Calculated properties

We ran HISS on a Ga vacancy with added H near the interface of amorphous SiO2 on β-Ga2O3(-201) (β-Ga2O3, d = 2.5 Å from interface 1) (remark: one site in one model; a metastable level in HSE06; the same calculation in HSE06 missed its lab check) and found that its transition level above valence band of β-Ga2O3 (-1/-2) is 2.58 eV.
When the reaction HCOOH* → HCOO* + H* on Rh(211) precovered with 1.7 (EtCp) per nm² (1.78 nm² cell) is calculated with rev-vdW-DF2 (remark: this method missed its lab check on clean surfaces' barriers; the clean surface's cell may differ in width), the energy of the transition state less that on the clean surface, both relative to the gas is -0.12 eV.
We ran DFT-PBEsol on Fe (elemental iron) [Im-3m] (under (110)[001] shear, all other stress components relaxed) and found that its lowest phonon frequency (over a small supercell's wavevectors without the translations, negative if imaginary, at 14% shear strain) is 4.45 THz and its lowest phonon frequency (over a small supercell's wavevectors without the translations, negative if imaginary, at 21% shear strain) is 3.17 THz.
We ran PBEsol (partly with r²SCAN force constants) + T-matrix and Boltzmann transport on interstitial Cl in cubic BAs [F-43m] (charge +1, no free-carrier scattering, 1e20 defects/cm³, 300 K, relaxation-time approximation) (remark: the same calculation in r2SCAN missed its lab check on dopants that give free carriers; from a small supercell, whose images affect the defect strongly; rough, as an atom is too loosely held to be harmonic) and found that its phonon frequency (below which 50% of the heat is carried) is 3.0 THz and its phonon mean free path (below which 50% of the heat is carried) is 290 nm.
When a primary Al recoil in AlF3 (aluminum trifluoride) (α-AlF3 structure, struck atom bonded to 6 F, 176-atom cell, T = 0 K, recoil along [1 -0.81 -0.19 0.09] (four-index hexagonal axes), 38° off the nearest bond vector, passing 1.0 Å from the F atom 3.4 Å ahead, one 42.8 eV recoil run) is calculated with r²SCAN molecular dynamics, the distance of the struck atom from its site (at 36.14 fs) is 3.35 Å, the distance of the struck atom from its site (at 55.73 fs) is 3.34 Å, the distance of the struck atom from its site (at 82.18 fs) is 3.65 Å, the distance of the struck atom from its site (at 120.06 fs) is 3.64 Å, the distance of the struck atom from its site (at 182.13 fs) is 3.17 Å and the distance of the struck atom from its site (at 269.69 fs) is 1.58 Å.
When the recoil ejection of O from the surface of bare anatase TiO2(001) (O atom 0.01 Å below the topmost atom, with 2 O-Ti bonds to the surface, recoil along the outward surface normal, 1.28 nm² cell, 0 K) is calculated with PBEsol on r²SCAN geometries (remark: not checked against measurements), the frozen-atom removal energy (to take neutral O far away with every atom frozen) is 9.05 eV.
We ran r²SCAN-D4/SMD//B3LYP-D4 on HF attack on a Si(OH)3-OSi(OH)3 cluster representing SiO2 with Si–O bond rupture in aqueous medium (no further explicit waters, etchant at 1 mol/L, associative path) (remark: this method missed its lab check) and found that its Gibbs energy of the reactant complex relative to the separated reactants (25 °C) is -2.6 kJ/mol, its Gibbs energy of the first transition state relative to the separated reactants (Si-F forms and H transfer, 25 °C) is 84.7 kJ/mol, its Gibbs energy of the intermediate relative to the separated reactants (adduct, 25 °C) is 0.0 kJ/mol, its Gibbs energy of the second transition state relative to the separated reactants (Si-O breaks and H transfer, 25 °C) is 85.1 kJ/mol and its Gibbs energy of the product complex relative to the separated reactants (25 °C) is -14.3 kJ/mol.
When an O atom (in COS; bonded to C, and to Si of the surface) of reacted COS (inserted into a surface Si-Si bond) on Si(100)-(2×1), with one OH and one H on each dimer, and every OH on the same side of the row (coverage 0.85 per nm²) is calculated with HSE06 ΔSCF on r²SCAN+rVV10 geometries (remark: not checked against measurements; the surface is metastable, as it has a lower form; other products may be lower), the core-level O 1s binding-energy shift (relative to O bonded to C in gaseous COS) is -3.66 eV.
We ran DFT-r2SCAN on an O atom (bonded to 1 In and 3 Ga; 3.75 Å from the defect) at an O vacancy (charge +2; the missing O was bonded to 1 In and 2 Ga; nearest metals Ga at 2.1 Å, In at 2.1 Å, Ga at 2.2 Å, Ga at 2.6 Å and Ga at 3.4 Å) in amorphous indium-gallium oxide (1:2 In:Ga) (remark: not checked against measurements; a learned potential made the glass; without the cell's charged background, about 0.2 eV higher per unit of positive charge; with the core hole its sign may differ) and found that its initial-state O 1s binding-energy shift (relative to its element's mean in the defect-free film) is 0.31 eV and its initial-state O 1s binding-energy shift (relative to the same atom without the defect) is 0.39 eV.
When Ge diffusion by exchange with a vacancy in ZrC (zirconium monocarbide) [Fm-3m] (occupying the C lattice site, associated with a missing C atom) is calculated with DFT-r2SCAN (remark: not checked against measurements), the solute-vacancy binding energy (positive if they attract) is 0.13 eV.
We ran DFT-r2SCAN on Si-site P in zircon (ZrSiO4) (net spin moment: 0 μB for charge +1, 1 μB for charge 0) (remark: one charge is never the lowest (negative U)) and found that its mass-weighted displacement ΔQ between the charge states (+1/0) is 0.45 amu^½ Å and its largest displacement of an atom between the charge states (+1/0) is 0.02 Å.
When rock salt Al0.67Sc0.33N with Si on 4.17% of the cation sites and C on 4.17% of the anion sites (stress-free, one quasi-random Al30Sc16Si2C2N46 cell) is calculated with DFT-PBEsol (remark: not checked against measurements), the lattice constant a is 4.212 Å.
We ran LC-ωPBE-D3(BJ)/SMD//B3LYP-D4 on the aqueous cleavage of the Si-Si bond of SiH2-Si on an edge of a ten-atom cage cut from silicon and capped with H, as on a (100) face (a cluster model of silicon) by NH2O⁻ (3 further explicit waters, etchant at 1 mol/L, associative path) (remark: this method missed its lab check; no saddle was found, so a constrained structure stands in for it; in ωB97M-V/SMD it lies below a neighboring minimum, so is no barrier from that side) and found that its Gibbs energy of the third transition state relative to the separated reactants (Si-O forms, 25 °C) is 68.1 kJ/mol.
We ran DFT-HSE06 on Sn on Si's site near the interface of SiO2 on Si0.75Ge0.25(001) strained to Si (z = 1.1 Å into a-SiO2 (z = 0 at interface 1), bonding neighbors: 4 O) (remark: one site in one model; a metastable level; this method missed its lab check; includes rebonding) and found that its vertical level above valence band of Si0.75Ge0.25 (charge -2 to -1) is 0.29 eV, its relaxation energy after the vertical transition (charge -2 to -1) is 0.33 eV and its mass-weighted displacement ΔQ between the charge states (-1/-2) is 12.2 amu^½ Å.
We ran r²SCAN with HSE06 band edges + a polaron self-interaction correction on O-site Se in cubic dysprosium(III) oxide (remark: a charge may not be stable; the host's gap may be too narrow; 4f levels left out) and found that its transition level above valence band (+2/+1) is 1.84 eV, its transition level below conduction band (+2/+1) is 3.61 eV, its transition level above valence band (+1/0) is 1.94 eV and its transition level below conduction band (+1/0) is 3.51 eV.
We ran ωB97M-V/SMD//B3LYP-D4 on the first transition state in the aqueous cleavage of the Si-Si bond of Si(OH)3-SiH2SiH3 (a cluster model of silicon) by water (3 further explicit waters, in pure water, associative path; at this point: Si-O forms) and found that its Si-Si Wiberg bond order (bond to the leaving group) is 0.89, its intrinsic atomic orbital charge on the central Si is 1.54 e, its intrinsic atomic orbital charge on the leaving Si is 0.11 e and its Si-O Wiberg bond order (forming bond) is 0.20.
We ran DFT-PBEsol on the band of the bend of CH bonded to two C and Ru (mixed with the C-C stretch of CH bonded to two C and Ru; the 4th highest in wavenumber of 6 such; 2 modes per cell) at the reacting site before the step O-Ru(C5H5)(CO)2* + H2O → O-Ru(OH)(CO)2* + CpH (earlier: RuCpEt(CO)2 binds at O-H and loses Et as C2H6) on Q³ α-cristobalite SiO2(101) surface (4.9 SiOH nm⁻²) (1.6 nm² surface cell) (remark: not checked against measurements) and found that its infrared intensity (per cell, field normal to the surface) is 10 km/mol.
When Zr-site Y paired with Zr-site Ta in monoclinic zirconium oxide (charge +1, spin 1/2, about C1 symmetry, nucleus: Ta with 7 O at 1.91 to 2.23 Å, part of the defect, 3.71 Å from the atom with the most spin) is calculated with DD-PBE0 on HSE06 geometries (remark: transition-metal guests' couplings missed their lab check; the isotropic part lacks core polarization), the axial ¹⁸¹Ta hyperfine coupling b (A∥ = a + 2b) is 0.20 MHz.
We ran r²SCAN-D4//ωB97X-D3(BJ) on the product complex of the gas-phase silylation Co(acac)2 + SiH2Cl2 → Co(SiHCl2)(acac) + Hacac (quartet; Hacac: acetylacetone (enol), acac: acetylacetonate) (remark: not checked against measurements) and found that its enthalpy at 298 K relative to the separated reactants is 49.5 kJ/mol.
When Au in an interstitial position in Al4Sb3As [P-43m] (chemically ordered alloy) is calculated with DD-RSH-CAM, the distance from the Au atom to its nearest neighbour, Al (charge +1) is 2.63 Å and the distance from the Au atom to its nearest neighbour, Al (charge 0) is 2.73 Å.
We ran rev-vdW-DF2//r²SCAN+rVV10 on CoCp2 adsorbed on hydroxylated wurtzite ZnO(0001), with 5.6 bridging OH per nm² (coverage 0.92 per nm², reacted: split into CoC5H5 (on O) and C5H5 (on Zn), 5 Co-C bonds opened) (remark: not checked against measurements; the slab has an unscreened polarization field; other products may be lower) and found that its reactive adsorption energy from the gas (negative if exothermic) is -1.29 eV.
We ran rev-vdW-DF2 on SiI adsorbed on Si-terminated HfSi(210) (axes b < c < a) (remark: some starts fell apart, so it may be short-lived) and found that its net Bader charge on the adsorbate is -0.47 e, its work function change on adsorption (one adsorbate per 1.07 nm²) is 0.17 eV and its highest harmonic wavenumber of the adsorbate is 269 cm-1.
We ran HSE06-D3(BJ) on r²SCAN+rVV10 geometries on an isolated silicon atom on freestanding graphene with a one-ring, six-atom nanopore whose 6 rim carbons are replaced by oxygen (remark: r2SCAN+rVV10 missed the one such barrier measured; bonds of the sheet break open; assumes that the spin changes freely; partly strain, at r2SCAN+rVV10's lattice constant) and found that its barrier to pass through the sheet from where it lands is 2.84 eV and its barrier to pass through the sheet from its deepest site is 2.90 eV.
When an O atom (bonded to 1 In and 2 Zn; 4.00 Å from the defect) at an O vacancy with one H 3.6 Å away (charge -1; as H on metal; the missing O was bonded to 1 In, 2 Ga and 1 Zn; the metals nearest to the vacant site are Ga at 1.3 Å, In at 1.7 Å, Zn at 2.7 Å, Ga at 3.1 Å and Zn at 3.3 Å) in amorphous InGaZnO_x (In/Ga/Zn molar ratio 2/1/3) is calculated with DFT-r2SCAN (remark: such values missed their lab check; a learned potential made the glass; metals trap two of the electrons, and in HSE06 such forms are almost never as stable as charge +1), the quadrupole coupling C_Q of ¹⁷O is 5.12 MHz and the field-gradient asymmetry η is 0.34.